We ran r²SCAN on Si4B4O7N4H2 (Pm) and found that its net magnetic moment μ is 0.00 μB per atom.